Calculated properties

formula & space group & case & theory & remark & result \\
\hline
TiWCo9Cu & R3m & - & PBEsol+DMFT & - & largest lasting moment of a d shell in the paramagnet 0.648 μB; largest instantaneous moment of a d shell 1.613 μB; mass enhancement of the quasiparticles 1.863 \\
Al6VCrMn8 & I4/mmm & - & PBEsol+DMFT & - & largest lasting moment of a d shell in the paramagnet 2.079 μB; largest instantaneous moment of a d shell 2.635 μB \\
NbCr2Se5S & Cm & - & PBEsol+DMFT & - & largest lasting moment of a d shell in the paramagnet 2.775 μB; largest instantaneous moment of a d shell 3.111 μB \\
Pd5Mn2Sb & I4/mmm & - & PBEsol+DMFT & not the ground state & largest lasting moment of a d shell in the paramagnet 3.936 μB; largest instantaneous moment of a d shell 4.027 μB \\
rhombohedral molybdenum disulfide & - & +4.5% shear strain between [11-20] and [0001] & PBEsol+DMFT & - & largest lasting moment of a d shell in the paramagnet 0.047 μB; largest instantaneous moment of a d shell 1.719 μB \\
Ca4RuO6 & R-3c & - & PBEsol+DMFT & - & largest lasting moment of a d shell in the paramagnet 1.681 μB; largest instantaneous moment of a d shell 2.044 μB \\
MnBSbO & Pmc21 & on the lattice of MnBAsO & PBEsol+DMFT & - & largest lasting moment of a d shell in the paramagnet 3.787 μB; largest instantaneous moment of a d shell 3.908 μB \\
Fe2NiZnC & P4/mmm & - & PBEsol+DMFT & - & largest lasting moment of a d shell in the paramagnet 1.124 μB; largest instantaneous moment of a d shell 1.975 μB; mass enhancement of the quasiparticles 2.769 \\
Ni2SSe2 & R-3m & at 3 GPa & PBEsol+DMFT & - & largest lasting moment of a d shell in the paramagnet 0.153 μB; largest instantaneous moment of a d shell 1.088 μB; mass enhancement of the quasiparticles 1.299 \\
MnGaNO & Pca21 & on the lattice of ZnGaNO & PBEsol+DMFT & - & largest lasting moment of a d shell in the paramagnet 4.779 μB; largest instantaneous moment of a d shell 4.801 μB \\
cesium manganese bromide & P63/mmc & +1% biaxial strain in the (0001) plane & PBEsol+DMFT & not the ground state & largest lasting moment of a d shell in the paramagnet 4.846 μB; largest instantaneous moment of a d shell 4.862 μB \\
TaCo4Al5 & P4/mmm & +1% biaxial strain in the (001) plane & PBEsol+DMFT & - & largest lasting moment of a d shell in the paramagnet 0.201 μB; largest instantaneous moment of a d shell 1.330 μB; mass enhancement of the quasiparticles 1.362 \\
Ti2NbMoSe8 & Cm & - & PBEsol+DMFT & - & largest lasting moment of a d shell in the paramagnet 0.402 μB; largest instantaneous moment of a d shell 1.833 μB; mass enhancement of the quasiparticles 1.236 \\
YCr2Si2 & I4/mmm & -1% biaxial strain in the (001) plane & PBEsol+DMFT & - & largest lasting moment of a d shell in the paramagnet 1.171 μB; largest instantaneous moment of a d shell 2.300 μB; mass enhancement of the quasiparticles 2.262 \\
MnRhP & P-62m & - & PBEsol+DMFT & - & largest lasting moment of a d shell in the paramagnet 3.250 μB; largest instantaneous moment of a d shell 3.466 μB \\
TiVFeCo & F-43m & -1.6% biaxial strain in the (001) plane & PBEsol+DMFT & - & largest lasting moment of a d shell in the paramagnet 0.659 μB; largest instantaneous moment of a d shell 1.939 μB; mass enhancement of the quasiparticles 1.885 \\